Computed values

OH⁻-induced Si-Si cleavage in water of the SiH2-SiH2 linkage in the cyclic a-Si model cluster SiH2(SiH2)4, extra explicit waters: 3, etchant: 1 M, mechanism: associative
functional: ωB97M-V/SMD//B3LYP-D4
remark: this method missed its lab check
G(product complex) − G(separated reactants) at 25 °C: -83.9 kJ/mol